First-principles data

Task: estimate the SOGGA result for Cs2AuCuTe2 (C2/m) (remark: doubtful).
Answer: hole mass (harmonic mean over directions) 0.467 m_e

Q: What does DFT (PBEsol) give for ZrPd2Ga (P6_3/mmc, #194)?
A: The density of states within about 0.4 eV of the Fermi level is 0.557 states/eV per atom.